* TiN(001)/a-ZrO2/TiN(001) stack with 5.2 extra O atoms per nm², mean line of the regular Zr atoms 3 to 5.5 Å from the metal in the amorphous ZrO2 in a stack: PBEsol ΔSCF on r2SCAN geometries (remark: one small model of the interface; the oxide's binding energies are probably too high) ΔBE (Zr 3d, Fermi-referenced solid minus vacuum-referenced ZrF4 gas) -9.11 eV